Computed values

formula & case & theory & remark & classical hole trapping barrier from configuration-coordinate potential energy curves, defect charge 0 before capture [eV] & Marcus-theory energy barrier to hole capture, initial charge 0 [eV] \\
\hline
baddeleyite-type HfO₂ & F interstitial, total magnetization (μB): 2 for q = +1, 1 for q = 0, metastable minimum for q = 0 & HSE06 & the same atoms are lower as another defect; the host also self-traps holes; from an extrapolated curve; such barriers missed their lab check, and real ones can be far lower & 0.11 & 0.12 \\